r2SCAN+rVV10 run on Si(110), with one F on each top Si atom, etch step (*Si)(*SiF)2SiF + H(g) → (*SiF)2SiHF + *Si• (H• breaking the Si-Si back bond), 1.25 nm² cell (remark: this method missed its lab check on barriers; no saddle was found; semilocal DFT tends to lower or remove radicals' barriers) finished: activation energy relative to the start of the reaction path = 0.00 eV
RPBE + defect scattering theory run on orthorhombic RhSi (#62), rhodium-on-silicon antisite (Rh_Si) (remark: not checked against measurements; only the initial slope, as a whole at.% may add far less) finished: average residual resistivity per at.% over crystal directions, dilute limit = 282 μΩ cm per at.%